Simulation summary

Within r2SCAN molecular dynamics, the recoil ejection of SiF3 from the surface of H-terminated Si0.5Ge0.5(100)-(2×1) (one H per dimer atom) after addition of 4.9 HF per nm² (SiF3 launched as a whole along the outward normal, its Si having 1 bond to surface Ge and lying 1.44 Å below the outermost atom, 1.22 nm² surface cell, T = 0 K) (remark: not checked against measurements; may be off, as the trajectory didn't conserve energy well) is found to have an est. post-escape outward K.E. of SiF3(GeH2) (recoil energy 4.797 eV) of 0.07 eV.